Task: estimate the DFT (LDA) result for a sheet of SnS2 (R-3m) (3 layers).
Answer: E_vac − E_VBM 6.95 eV
When SnS2 (P-3m1) is measured, the ionisation energy is 6.44 eV (single crystal, 300 K, slight surface contamination, possible band bending, XPS).

Q: What does hybrid DFT (HSE06) give for the (100) facet of AlB₅N₆ (C2, no. 5) (film thickness 11.9 Å)?
A: The E_vac − E_VBM is 7.73 eV.

Task: estimate the vdW-DF3-opt1 result for a (010) slab of YAlO₃ (ca. 11 Å thick, in the ordered crystal's own setting, outermost O sites occupied by S).
Answer: E_vac − E_VBM 6.48 eV

Q: What does r2SCAN+D3(BJ) give for the (110) facet of Sr₂SnO₄ (Cmce, no. 64) (film thickness 7.8 Å)?
A: The E_vac − E_VBM is 5.12 eV.

Task: estimate the N12 result for the (100) facet of ordered Ba₀.₅Ca₀.₅Te₂ (P4/nbm, no. 125) (film thickness 3.4 Å).
Answer: E_vac − E_VBM 4.19 eV

Q: What does hybrid DFT (HSE06) give for the (10-10) facet of NiAs-type BaO (film thickness 9.7 Å)?
A: The E_vac − E_VBM is 2.38 eV.
In experiments on BaO (Fm-3m), the ionisation energy is 5 eV (photoemission threshold).

Task: estimate the HISS result for the (11-20) facet of HgInPSe (R3m, no. 160) (film thickness 8.4 Å).
Answer: E_vac − E_VBM 6.11 eV

Task: estimate the DFT (r2SCAN) result for the (001) facet of BaCuBSe₃ (C2/m, no. 12) (film thickness 21.2 Å).
Answer: E_vac − E_VBM 4.44 eV

Q: What does DFT (r2SCAN) give for the (110) surface of Ba2Se3 (I41md) (10.7 Å film)?
A: The E_vac − E_VBM is 4.88 eV.

Task: estimate the hybrid DFT (HSE06) result for the (100) surface of SrB2C2 (P4/mbm) (5.4 Å film).
Answer: E_vac − E_VBM 4.59 eV

Task: estimate the HISS result for a sheet of CdMn2Br6 (P-31m) (1 layer).
Answer: E_vac − E_VBM 7.92 eV

Task: estimate the hybrid DFT (HSE06) result for the (010) surface of Al3PAs2 (Cmc21) (10.3 Å film).
Answer: E_vac − E_VBM 5.94 eV

Task: estimate the WC result for the (001) facet of CsAlSe₂ (C2/c, no. 15) (film thickness 11.1 Å).
Answer: E_vac − E_VBM 5.02 eV

Q: What does optB88-vdW give for the (100) surface of SnHg3S4 (I-42m) (12.0 Å film)?
A: The E_vac − E_VBM is 4.80 eV.

Task: estimate the MS-B86bl result for the (010) surface of InAl4As3Sb2 (Cm) (6.3 Å film).
Answer: E_vac − E_VBM 5.18 eV

Task: estimate the hybrid DFT (HSE06) result for a V_{Co}× center in a sheet of AgCoCl₃ (20-atom host supercell) (remark: not the ground state; doubtful).
Answer: E_vac − E_VBM 7.37 eV